First-principles data

We ran ωB97X-D3(BJ) on gaseous SiCl(OH)2⁺ (singlet, cation of: chlorodihydroxosilicon) and found that its zero-point energy is 0.847 eV, its smallest harmonic wavenumber is 241 1/cm and its largest harmonic wavenumber is 3850 1/cm. When gaseous AgO (name: silver monoxide) is calculated with ωB97X-D3(BJ), the zero-point energy is 0.031 eV and the harmonic frequency ω_e is 496 1/cm. We ran ωB97X-D3(BJ) on gaseous ZrOCl2 (name: dichlorooxozirconium) and found that its zero-point energy is 0.133 eV. We ran ωB97X-D3(BJ) on gaseous RuH(CO)3 (name: tricarbonylhydridoruthenium) and found that its zero-point energy is 0.864 eV, its smallest harmonic wavenumber is 73 1/cm and its largest harmonic wavenumber is 2223 1/cm. We ran ωB97X-D3(BJ) on gaseous FeI(CO)4⁺ (singlet, cation of: tetracarbonyliodoiron) and found that its zero-point energy is 0.960 eV. We ran ωB97X-D3(BJ) on gaseous AlMe2(SiH3)⁺ (doublet, cation of: dimethyl(silyl)aluminium) and found that its zero-point energy is 2.577 eV. When gaseous ScOBr⁺ (doublet, cation of: bromooxoscandium) is calculated with ωB97X-D3(BJ), the zero-point energy is 0.084 eV. We ran ωB97X-D3(BJ) on gaseous SnH2Br2⁺ (doublet, cation of: dibromodihydridotin) and found that its zero-point energy is 0.426 eV, its smallest harmonic wavenumber is 138 1/cm and its largest harmonic wavenumber is 2114 1/cm. When gaseous La(SiH3)3 (name: tris(silyl)lanthanum) is calculated with ωB97X-D3(BJ), the zero-point energy is 1.871 eV. When gaseous RuCl(NH2) (name: amidochlororuthenium) is calculated with ωB97X-D3(BJ), the zero-point energy is 0.679 eV, the smallest harmonic wavenumber is 67 1/cm and the largest harmonic wavenumber is 3665 1/cm. When gaseous InMePh⁻ (singlet, anion of: methyl(phenyl)indium) is calculated with ωB97X-D3(BJ), the zero-point energy is 3.359 eV. We ran ωB97X-D3(BJ) on gaseous SiPhCl3 (name: trichloro(phenyl)silane) and found that its zero-point energy is 2.668 eV. We ran ωB97X-D3(BJ) on gaseous Si(CH2Ph)F3 (name: (benzyl)trifluorosilane) and found that its zero-point energy is 3.534 eV. We ran ωB97X-D3(BJ) on gaseous Zn(NHtBu)2⁻ (doublet, anion of: bis(tert-butylamido)zinc) (remark: the ion is at best metastable) and found that its zero-point energy is 7.458 eV. We ran ωB97X-D3(BJ) on gaseous RuF3(OH)⁺ (doublet, cation of: trifluoro(hydroxo)ruthenium) and found that its zero-point energy is 0.591 eV, its smallest harmonic wavenumber is 160 1/cm and its largest harmonic wavenumber is 3577 1/cm. When gaseous ScH(NHMe)2⁻ (doublet, anion of: hydridobis(methylamido)scandium) is calculated with ωB97X-D3(BJ), the zero-point energy is 2.973 eV.